Calculated properties

- Ir2O7Sr2 (Fd-3m, cubic): HSE06 calculated electronic band gap 0.00 eV
- CuHg3O4 (P21/c): r2SCAN+U magnetization M 0.00 μB/atom
- SiP4SeCl2 (P21/c): r2SCAN with independent particles and HSE06's gap, where absorption reaches 1 per μm threshold energy hν for an absorption coefficient of 1 per micron 1.50 eV
- C3Si4Sr4 (100) (P21, monoclinic): r2SCAN γ_surf 0.55 J m⁻²
- Ag2Cl6Sn (P-31m, trigonal): HSE06 calculated minimum direct energy gap 2.12 eV, calculated band gap including spin-orbit coupling 1.63 eV
- Ba3P6Si4 (P21/m, monoclinic): r2SCAN electron-phonon coupling strength calculated with r2SCAN at a hole concentration of 0.1 per atom 0.54, r2SCAN ω_ln for hole doping of 0.1 per atom 9.5 meV, T_c (anisotropic, r2SCAN, 0.1 holes/atom) 1.5 K, superconducting T_c at 0.1 holes/atom (r2SCAN) 1.4 K
- Bi2Cs4Mg (110) (Pbca, orthorhombic): r2SCAN γ_surf 0.23 J m⁻²
- Sb2SrTe10 (C2221, orthorhombic): r2SCAN mean atomic volume 37.6 Å3/atom
- BiGeTe3 (R-3, rhombohedral), temperature: 900, carriers: holes, doping: 19: r2SCAN polar optical phonon scattering rate of holes in the pure crystal at 900 K 160.1 per ps, deformation potential constant for holes 3.0 eV, ε_∞ used in AMSET 14.9
- Cd2Mg2SeTe3 (C2, monoclinic): r2SCAN+rVV10 magnetization M 0.00 μB/atom
- LiZnGa (P63/mmc): r2SCAN incompressibility 54 GPa
- As2Be2Mg (P-3m1, trigonal): HSEsol static ε_r 17.4
- LaO2Pd (P4/mmm, tetragonal): r2SCAN calculated electronic band gap 0.00 eV
- ZnBeSiO4 (R3): r2SCAN magnetization M 0.00 μB/atom
- LaYSn2O7 (Imma): r2SCAN incompressibility 179 GPa
- N6NdPrW2 (Pc, monoclinic): r2SCANh (remark: 4f levels left out) calculated minimum direct energy gap 1.85 eV, calculated band gap including spin-orbit coupling 1.83 eV